Calculated properties

Task: estimate the HSE06+D3(BJ) result for a sheet of NbSiSe (#129) (2 layers).
Answer: theoretical bandgap 0.0 eV

Q: What does r²SCAN give for Ge incorporated on the Al sublattice (site 1 of 3) in Al5In (#123) (1 in 20)?
A: The electronic density of states near the Fermi level (within about 0.4 eV) is 0.390 states/eV per atom.

Task: estimate the GAM result for Ag incorporated on the Nb sublattice (5-fold site) in tetragonal Nb4N3 (1 in 20).
Answer: energy of substitution 3.0 eV

Q: What does PBEsol give for a neutral Ni-on-Ir antisite defect in IrNiCuS4 (#74) (28-atom cell)?
A: The average nearest-neighbor outward relaxation at the defect site is -0.066 Å and the maximum host-atom displacement is 0.085 Å.

Q: What does HSE06 give for the (110) face of InCuAgMg (#216) (4.6 Å film)?
A: The theoretical bandgap is 0.0 eV.

Task: estimate the r²SCAN result for a neutral Ga vacancy (site 3 of 3) in ordered NbGa1.5Al1.5 (#115) (32-atom cell).
Answer: average nearest-neighbor outward relaxation at the defect site -0.056 Å and maximum host-atom displacement 0.127 Å

Q: What does r²SCAN+D3(BJ) give for MoW2Se2S2Te2 (#8)?
A: The direction-averaged hole mass m_h (harmonic mean) is 0.873 m_0 and the ΔH_mix relative to W2MoS4Te2 (Cm) and W2MoSe4Te2 (Cm) is 9.251 meV atom⁻¹.

Q: What does PBEsol give for In incorporated on the Pd sublattice in B2 PdMn (1 in 16) (remark: not the ground state; doubtful)?
A: The energy of substitution is 0.7 eV.